{"formula": "K3AuSn4", "sg": "Pmmn", "xc": "r2SCAN", "one-dimensional rms displacement of K atoms at 0 K [Å]": 0.076, "one-dimensional rms displacement of Au atoms at 0 K [Å]": 0.043, "one-dimensional rms displacement of Sn atoms at 0 K [Å]": 0.047}
{"formula": "Ba6SbP3", "sg": "#11", "xc": "r2SCAN+rVV10", "one-dimensional rms displacement of Ba atoms at 0 K [Å]": 0.043, "one-dimensional rms displacement of Sb atoms at 0 K [Å]": 0.044, "one-dimensional rms displacement of P atoms at 0 K [Å]": 0.060}
{"formula": "MgMn2F6", "sg": "#136", "xc": "r2SCAN+U", "one-dimensional rms displacement of Mg atoms at 0 K [Å]": 0.051, "one-dimensional rms displacement of Mn atoms at 0 K [Å]": 0.045, "one-dimensional rms displacement of F atoms at 0 K [Å]": 0.064}
{"formula": "zinc disulfate (ZnS2O7)", "sg": "#2", "xc": "r2SCAN", "one-dimensional rms displacement of Zn atoms at 0 K [Å]": 0.045, "one-dimensional rms displacement of S atoms at 0 K [Å]": 0.044, "one-dimensional rms displacement of O atoms at 0 K [Å]": 0.064}
{"formula": "barium magnesium pyrophosphate (BaMgP2O7)", "sg": "#14", "xc": "r2SCAN", "one-dimensional rms displacement of Ba atoms at 0 K [Å]": 0.038, "one-dimensional rms displacement of Mg atoms at 0 K [Å]": 0.052, "one-dimensional rms displacement of P atoms at 0 K [Å]": 0.041, "one-dimensional rms displacement of O atoms at 0 K [Å]": 0.061}
{"formula": "cesium hexafluoroiridate(IV) (Cs2IrF6)", "sg": "#164", "xc": "r2SCAN", "one-dimensional rms displacement of Cs atoms at 0 K [Å]": 0.048, "one-dimensional rms displacement of Ir atoms at 0 K [Å]": 0.036, "one-dimensional rms displacement of F atoms at 0 K [Å]": 0.072}
{"formula": "SrGeN2", "sg": "C2/c", "xc": "r2SCAN", "one-dimensional rms displacement of Sr atoms at 0 K [Å]": 0.042, "one-dimensional rms displacement of Ge atoms at 0 K [Å]": 0.033, "one-dimensional rms displacement of N atoms at 0 K [Å]": 0.055}
{"formula": "Ba3MnNb2O9", "sg": "P-3m1", "xc": "r2SCAN+U", "one-dimensional rms displacement of Ba atoms at 0 K [Å]": 0.037, "one-dimensional rms displacement of Mn atoms at 0 K [Å]": 0.042, "one-dimensional rms displacement of Nb atoms at 0 K [Å]": 0.031, "one-dimensional rms displacement of O atoms at 0 K [Å]": 0.061}
{"formula": "RbOH·H2O", "sg": "Cmc21", "xc": "r2SCAN", "one-dimensional rms displacement of Rb atoms at 0 K [Å]": 0.055, "one-dimensional rms displacement of O atoms at 0 K [Å]": 0.082, "one-dimensional rms displacement of H atoms at 0 K [Å]": 0.134}
{"formula": "Cu2Sb-type manganese aluminum germanide", "xc": "r2SCAN", "one-dimensional rms displacement of Mn atoms at 0 K [Å]": 0.040, "one-dimensional rms displacement of Al atoms at 0 K [Å]": 0.052, "one-dimensional rms displacement of Ge atoms at 0 K [Å]": 0.039}
{"formula": "ScWF6", "sg": "#148", "xc": "r2SCAN+U", "one-dimensional rms displacement of Sc atoms at 0 K [Å]": 0.042, "one-dimensional rms displacement of W atoms at 0 K [Å]": 0.031, "one-dimensional rms displacement of F atoms at 0 K [Å]": 0.068}
{"formula": "BaY2Te4", "sg": "Cmcm", "xc": "r2SCAN+rVV10", "one-dimensional rms displacement of Ba atoms at 0 K [Å]": 0.044, "one-dimensional rms displacement of Y atoms at 0 K [Å]": 0.043, "one-dimensional rms displacement of Te atoms at 0 K [Å]": 0.042}
{"formula": "HoTiSi", "sg": "P4/nmm", "xc": "r2SCAN", "one-dimensional rms displacement of Ho atoms at 0 K [Å]": 0.033, "one-dimensional rms displacement of Ti atoms at 0 K [Å]": 0.043, "one-dimensional rms displacement of Si atoms at 0 K [Å]": 0.050}
{"formula": "Ba8SrSb6", "sg": "#148", "xc": "r2SCAN+rVV10", "one-dimensional rms displacement of Ba atoms at 0 K [Å]": 0.045, "one-dimensional rms displacement of Sr atoms at 0 K [Å]": 0.054, "one-dimensional rms displacement of Sb atoms at 0 K [Å]": 0.043}
{"formula": "lithium aluminum selenide (LiAlSe2)", "sg": "#33", "xc": "r2SCAN", "one-dimensional rms displacement of Li atoms at 0 K [Å]": 0.094, "one-dimensional rms displacement of Al atoms at 0 K [Å]": 0.053, "one-dimensional rms displacement of Se atoms at 0 K [Å]": 0.046}
{"formula": "Pd2GeO6", "sg": "C2/m", "xc": "r2SCAN+rVV10", "one-dimensional rms displacement of Pd atoms at 0 K [Å]": 0.030, "one-dimensional rms displacement of Ge atoms at 0 K [Å]": 0.035, "one-dimensional rms displacement of O atoms at 0 K [Å]": 0.050}
{"formula": "Ba3TlBr", "sg": "#11", "xc": "r2SCAN+rVV10", "one-dimensional rms displacement of Ba atoms at 0 K [Å]": 0.048, "one-dimensional rms displacement of Tl atoms at 0 K [Å]": 0.044, "one-dimensional rms displacement of Br atoms at 0 K [Å]": 0.054}
{"formula": "beryllium selenide (BeSe)", "sg": "#136", "xc": "r2SCAN", "one-dimensional rms displacement of Be atoms at 0 K [Å]": 0.068, "one-dimensional rms displacement of Se atoms at 0 K [Å]": 0.040}
{"formula": "Ba5Bi2O2", "sg": "#123", "xc": "r2SCAN+rVV10", "one-dimensional rms displacement of Ba atoms at 0 K [Å]": 0.044, "one-dimensional rms displacement of Bi atoms at 0 K [Å]": 0.039, "one-dimensional rms displacement of O atoms at 0 K [Å]": 0.070}
{"formula": "ScBe5", "sg": "P6/mmm", "xc": "r2SCAN", "one-dimensional rms displacement of Sc atoms at 0 K [Å]": 0.043, "one-dimensional rms displacement of Be atoms at 0 K [Å]": 0.064}
{"formula": "ScGa2MoO6", "sg": "#15", "xc": "r2SCAN+U", "one-dimensional rms displacement of Sc atoms at 0 K [Å]": 0.041, "one-dimensional rms displacement of Ga atoms at 0 K [Å]": 0.036, "one-dimensional rms displacement of Mo atoms at 0 K [Å]": 0.032, "one-dimensional rms displacement of O atoms at 0 K [Å]": 0.054}
{"formula": "Sr3In(BO3)3", "sg": "R-3", "xc": "r2SCAN", "one-dimensional rms displacement of Sr atoms at 0 K [Å]": 0.041, "one-dimensional rms displacement of In atoms at 0 K [Å]": 0.033, "one-dimensional rms displacement of B atoms at 0 K [Å]": 0.052, "one-dimensional rms displacement of O atoms at 0 K [Å]": 0.059}
{"formula": "Ba4CaCu3O9", "sg": "#223", "xc": "r2SCAN", "one-dimensional rms displacement of Ba atoms at 0 K [Å]": 0.036, "one-dimensional rms displacement of Ca atoms at 0 K [Å]": 0.042, "one-dimensional rms displacement of Cu atoms at 0 K [Å]": 0.039, "one-dimensional rms displacement of O atoms at 0 K [Å]": 0.066}
{"formula": "Tl2MnF5·H2O", "sg": "#63", "xc": "r2SCAN+U+rVV10", "one-dimensional rms displacement of Tl atoms at 0 K [Å]": 0.044, "one-dimensional rms displacement of Mn atoms at 0 K [Å]": 0.044, "one-dimensional rms displacement of O atoms at 0 K [Å]": 0.079, "one-dimensional rms displacement of H atoms at 0 K [Å]": 0.141, "one-dimensional rms displacement of F atoms at 0 K [Å]": 0.073}
{"formula": "Y6CrSi2S14", "sg": "#1", "xc": "r2SCAN", "one-dimensional rms displacement of Y atoms at 0 K [Å]": 0.041, "one-dimensional rms displacement of Cr atoms at 0 K [Å]": 0.048, "one-dimensional rms displacement of Si atoms at 0 K [Å]": 0.047, "one-dimensional rms displacement of S atoms at 0 K [Å]": 0.051}
{"formula": "FePS", "sg": "#31", "xc": "r2SCAN", "one-dimensional rms displacement of Fe atoms at 0 K [Å]": 0.035, "one-dimensional rms displacement of P atoms at 0 K [Å]": 0.042, "one-dimensional rms displacement of S atoms at 0 K [Å]": 0.041}
{"formula": "Fe6O7F5", "sg": "#5", "xc": "r2SCAN+U", "one-dimensional rms displacement of Fe atoms at 0 K [Å]": 0.039, "one-dimensional rms displacement of O atoms at 0 K [Å]": 0.056, "one-dimensional rms displacement of F atoms at 0 K [Å]": 0.060}
{"formula": "KSmSe2", "sg": "#166", "xc": "r2SCAN+rVV10", "one-dimensional rms displacement of K atoms at 0 K [Å]": 0.061, "one-dimensional rms displacement of Sm atoms at 0 K [Å]": 0.036, "one-dimensional rms displacement of Se atoms at 0 K [Å]": 0.043}
{"formula": "NiAs-type AlP", "sg": "P63/mmc", "xc": "r2SCAN", "one-dimensional rms displacement of Al atoms at 0 K [Å]": 0.055, "one-dimensional rms displacement of P atoms at 0 K [Å]": 0.048}
{"formula": "Na2CeCdO4", "sg": "#10", "xc": "r2SCAN", "one-dimensional rms displacement of Na atoms at 0 K [Å]": 0.067, "one-dimensional rms displacement of Ce atoms at 0 K [Å]": 0.032, "one-dimensional rms displacement of Cd atoms at 0 K [Å]": 0.039, "one-dimensional rms displacement of O atoms at 0 K [Å]": 0.060}
{"formula": "SrWF5", "sg": "#15", "xc": "r2SCAN+U", "one-dimensional rms displacement of Sr atoms at 0 K [Å]": 0.041, "one-dimensional rms displacement of W atoms at 0 K [Å]": 0.031, "one-dimensional rms displacement of F atoms at 0 K [Å]": 0.076}
{"formula": "Cs2TiOF4", "sg": "#63", "xc": "r2SCAN", "one-dimensional rms displacement of Cs atoms at 0 K [Å]": 0.049, "one-dimensional rms displacement of Ti atoms at 0 K [Å]": 0.048, "one-dimensional rms displacement of O atoms at 0 K [Å]": 0.079, "one-dimensional rms displacement of F atoms at 0 K [Å]": 0.083}